{"formula": "TiS2", "sg": "No. 164", "case": "nanosheet, 5-layer", "xc": "r2SCAN", "work function φ [eV]": 5.94}
{"formula": "In4Te3", "sg": "R-3m", "case": "(10-11) surface, 7.4 Å film", "xc": "PBEsol", "work function φ [eV]": 4.18}